Computed values

amorphous In-Ga-Zn-O (In:Ga:Zn = 3:1:2), metal atom (of those within 4 Å) whose 1s level changes most at an O vacancy (charge +2) by LAK ΔSCF on r2SCAN geometries (remark: not checked against measurements; a learned potential made the glass; some sites include a lasting rearrangement of the glass) -> 1σ width of the Zn 2p core-level shift (CLS) distribution for the 12 sites where that species is Zn 0.26 eV
a-In-Zn-O (cation ratio In:Zn = 2:1), metal atom (of those within 4 Å) whose 1s level changes most at an O vacancy (charge +2) by r2SCAN ΔSCF (remark: not checked against measurements; a learned potential made the glass; some sites include a lasting rearrangement of the glass) -> 1σ width of the Zn 2p core-level shift (CLS) distribution for the 11 sites where that species is Zn 0.34 eV
amorphous In-Ga-Zn-O (In:Ga:Zn = 2:2:1), metal atom (of those within 4 Å) whose 1s level changes most at interstitial H (charge +1) by r2SCAN ΔSCF (remark: not checked against measurements; a learned potential made the glass; some sites include a lasting rearrangement of the glass) -> 1σ width of the Zn 2p core-level shift (CLS) distribution for the 11 sites where that species is Zn 0.30 eV